r2SCAN+rVV10 run on tetragonal AgInMn2Se4 in I-42m finished: magnetic moment = 0.00 μB/atom
r2SCAN run on orthorhombic Al3CaFe2 in Cmcm finished: magnetic moment = 0.00 μB/atom
r2SCAN+rVV10 run on monoclinic Pd2Te3V in P21/m finished: magnetic moment = 0.00 μB/atom
r2SCAN+U run on rhombohedral Br6RbTl2U in R3 finished: magnetic moment = 0.30 μB/atom
r2SCAN+U run on monoclinic AmFeNaO6W in P21 finished: magnetic moment = 0.20 μB/atom
r2SCAN+U+rVV10 run on triclinic I6InPbTi in P1 finished: magnetic moment = 0.11 μB/atom
r2SCAN run on Cs4IrO6 in R-3c finished: magnetic moment = 0.09 μB/atom
r2SCAN run on NaCr2AmO8 in I-4m2 finished: magnetic moment = 0.50 μB/atom
r2SCAN+rVV10 run on trigonal Br6CsKPu in P-31c finished: magnetic moment = 0.44 μB/atom
r2SCAN+rVV10 run on C16H28MnN10O10 in P-1 finished: magnetic moment = 0.08 μB/atom
r2SCAN run on La10Sn3As3 in P-62m finished: magnetic moment = 0.06 μB/atom
r2SCAN run on tetragonal HfMnPt2 in P4/mmm finished: magnetic moment = 0.00 μB/atom
r2SCAN+U run on K2PuO3 in C2/m finished: magnetic moment = 0.67 μB/atom
r2SCAN+rVV10 run on monoclinic At6K3Yb in C2 finished: magnetic moment = 0.09 μB/atom
r2SCAN run on orthorhombic Au2Ti3V3 in Pmm2 finished: magnetic moment = 0.09 μB/atom
r2SCAN+rVV10 run on AgPb5Cl12 in C2/m finished: magnetic moment = 0.00 μB/atom